DFT results

At the B2GP-PLYP-D3(BJ)//ωB97X-D3(BJ) level, the gas-phase dissociative electron attachment e⁻ + GeH3(NEt2) → GeH3 + NEt2⁻ (remark: not checked against measurements) shows a thermochemical threshold energy at 0 K of 2.35 eV.
According to PBE0-D3(BJ)//ωB97X-D3(BJ), the gas-phase dissociative electron attachment e⁻ + Si(OH)4 → Si(OH)3⁻ + OH (remark: not checked against measurements) has a thermochemical threshold energy at 0 K of 4.42 eV.
According to PBE0-D3(BJ)//ωB97X-D3(BJ), the gas-phase dissociative ionization e⁻ + pyridine → C5H4N⁺ (SMILES [c]1ccncc1) + H + 2 e⁻ has a thermochemical threshold energy at 0 K of 13.11 eV.
According to ωB97M-V//ωB97X-D3(BJ), the gas-phase dissociative electron attachment e⁻ + InMe2(NCO) → InMe2 + NCO⁻ (remark: not checked against measurements) has a thermochemical threshold energy at 0 K of 0.70 eV.
According to r²SCAN-D4//ωB97X-D3(BJ), the gas-phase dissociative electron attachment e⁻ + NiPr → iPr⁻ + N (parent molecule: isopropylnitrene) (remark: not checked against measurements) has a thermochemical threshold energy at 0 K of 3.43 eV.
At the CCSD(T)//ωB97X-D3(BJ) level, dissociative electron attachment to gas-phase Si(O)H(OH) forming OH⁻ and Si(O)H (remark: not checked against measurements) shows a thermochemical threshold energy at 0 K of 3.66 eV.
According to ωB97M-V//ωB97X-D3(BJ), the reaction C2HF(g) + e⁻ → C2F⁺(g) + H⁻(g) + e⁻ (parent molecule: fluoroacetylene) (remark: not checked against measurements) has a thermochemical threshold energy at 0 K of 15.92 eV.
According to B2GP-PLYP-D3(BJ)//ωB97X-D3(BJ), the dissociative attachment process e + GeS2 → S⁻ + GeS in the gas phase (remark: not checked against measurements) has a thermochemical threshold energy at 0 K of 0.67 eV.
According to ωB97M-V//ωB97X-D3(BJ), the gas-phase dissociative ionization e⁻ + IrMeCl2 → IrMeCl + Cl⁺ + 2 e⁻ (remark: not checked against measurements; a ground state's spin is unsure) has a thermochemical threshold energy at 0 K of 16.55 eV.
At the r²SCAN-D4//ωB97X-D3(BJ) level, the gas-phase dissociative electron attachment e⁻ + MgMeCl → MgMe⁻ + Cl (remark: not checked against measurements) shows a thermochemical threshold energy at 0 K of 4.10 eV.
At the r²SCAN-D4//ωB97X-D3(BJ) level, the gas-phase dissociative electron attachment e⁻ + RuCpMe → RuMe⁻ + Cp (remark: not checked against measurements) shows a thermochemical threshold energy at 0 K of 3.01 eV.
At the r²SCAN-D4//ωB97X-D3(BJ) level, the gas-phase dissociative ionization e⁻ + GaMe(dmae) → Ga(dmae) + CH3⁺ + 2 e⁻ (dmae: 2-dimethylaminoethoxo) (remark: not checked against measurements) shows a thermochemical threshold energy at 0 K of 11.22 eV.
At the CCSD(T)//ωB97X-D3(BJ) level, F-atom loss on electron ionization of gaseous TeF5 (products: TeF4⁺ + F + 2 e⁻) (remark: not checked against measurements) shows a thermochemical threshold energy at 0 K of 13.94 eV.
At the PBE0-D3(BJ)//ωB97X-D3(BJ) level, the gas-phase dissociative ionization e⁻ + SbEt3 → SbEt2 + C2H5⁺ + 2 e⁻ (remark: not checked against measurements) shows a thermochemical threshold energy at 0 K of 10.46 eV.
According to B2GP-PLYP-D3(BJ)//ωB97X-D3(BJ), the gas-phase dissociative ionization e⁻ + Ir(Me-amd)(CO) → Ir(Me-amd)⁺ + CO + 2 e⁻ (Me-amd: N,N'-dimethylacetamidinato) (remark: not checked against measurements) has a thermochemical threshold energy at 0 K of 9.47 eV.
According to r²SCAN-D4//ωB97X-D3(BJ), MnOCl⁻ formation by electron attachment to gas-phase MnO2Cl with loss of a neutral oxygen atom (remark: not checked against measurements; a ground state's spin is unsure) has a thermochemical threshold energy at 0 K of 1.98 eV.
At the r²SCAN-D4//ωB97X-D3(BJ) level, the gas-phase dissociative ionization e⁻ + Rh(C5Me5)(C2H4) → Rh(C2H4) + C5Me5⁺ + 2 e⁻ (remark: not checked against measurements) shows a thermochemical threshold energy at 0 K of 9.88 eV.
At the ωB97M-V//ωB97X-D3(BJ) level, Br-atom loss on electron ionization of gaseous SiFClBr (products: SiFCl⁺ + Br + 2 e⁻) (remark: not checked against measurements) shows a thermochemical threshold energy at 0 K of 11.95 eV.
According to CCSD(T)//ωB97X-D3(BJ), the gas-phase dissociative electron attachment e⁻ + ZnMe(SMe) → ZnMe⁻ + SMe (remark: not checked against measurements) has a thermochemical threshold energy at 0 K of 2.63 eV.
According to B2GP-PLYP-D3(BJ)//ωB97X-D3(BJ), the gas-phase dissociative ionization e⁻ + SiMe(NEt2) → SiMe⁺ + NEt2 + 2 e⁻ (remark: not checked against measurements) has a thermochemical threshold energy at 0 K of 10.94 eV.
According to PBE0-D3(BJ)//ωB97X-D3(BJ), the gas-phase dissociative ionization e⁻ + ReO(NH2) → Re(NH2) + O⁺ + 2 e⁻ (remark: not checked against measurements) has a thermochemical threshold energy at 0 K of 20.56 eV.
At the PBE0-D3(BJ)//ωB97X-D3(BJ) level, the gas-phase dissociative ionization e⁻ + InMe2(O2CH) → InMe(O2CH)⁺ + CH3 + 2 e⁻ (remark: not checked against measurements) shows a thermochemical threshold energy at 0 K of 9.44 eV.
At the B2GP-PLYP-D3(BJ)//ωB97X-D3(BJ) level, the gas-phase dissociative electron attachment e⁻ + ZrCl3(OMe) → ZrCl2(OMe) + Cl⁻ (remark: not checked against measurements) shows a thermochemical threshold energy at 0 K of 1.53 eV.
At the CCSD(T)//ωB97X-D3(BJ) level, Br-atom loss on electron ionization of gaseous AsH2Br (products: AsH2⁺ + Br + 2 e⁻) (remark: not checked against measurements) shows a thermochemical threshold energy at 0 K of 11.88 eV.
At the CCSD(T)//ωB97X-D3(BJ) level, the gas-phase dissociative electron attachment e⁻ + TaMe4 → TaMe3 + CH3⁻ (remark: not checked against measurements; a structure keeps a stray imaginary mode; a ground state's spin is unsure) shows a thermochemical threshold energy at 0 K of 2.94 eV.
According to ωB97M-V//ωB97X-D3(BJ), the dissociative attachment process e + SiH2=NH → H⁻ + SiH2N in the gas phase (parent molecule: silanimine) (remark: not checked against measurements) has a thermochemical threshold energy at 0 K of 3.87 eV.
According to B2GP-PLYP-D3(BJ)//ωB97X-D3(BJ), the gas-phase dissociative ionization e⁻ + FeCpEt(CO) → FeCpEt + CO⁺ + 2 e⁻ (remark: not checked against measurements; a ground state's spin is unsure) has a thermochemical threshold energy at 0 K of 15.55 eV.
According to CCSD(T)//ωB97X-D3(BJ), H-atom loss on electron ionization of gaseous H2O2 (products: HO2⁺ + H + 2 e⁻) (parent molecule: hydrogen peroxide) has a thermochemical threshold energy at 0 K of 14.98 eV.
At the PBE0-D3(BJ)//ωB97X-D3(BJ) level, the gas-phase dissociative electron attachment e⁻ + ZnH(NEtMe) → ZnH + NEtMe⁻ (remark: not checked against measurements) shows a thermochemical threshold energy at 0 K of 2.34 eV.
At the PBE0-D3(BJ)//ωB97X-D3(BJ) level, the gas-phase dissociative electron attachment e⁻ + Mo(PhEt)(CO)3 → Mo(CO)3⁻ + PhEt (PhEt: ethylbenzene) (remark: not checked against measurements) shows a thermochemical threshold energy at 0 K of 1.41 eV.
According to ωB97M-V//ωB97X-D3(BJ), the gas-phase ion-pair formation e⁻ + InH2(NH3) → InH2⁻ + NH3⁺ + e⁻ (remark: not checked against measurements) has a thermochemical threshold energy at 0 K of 9.34 eV.
According to B2GP-PLYP-D3(BJ)//ωB97X-D3(BJ), the gas-phase ion-pair formation e⁻ + Ga(EtCp)Me → GaMe⁺ + EtCp⁻ + e⁻ (remark: not checked against measurements) has a thermochemical threshold energy at 0 K of 7.33 eV.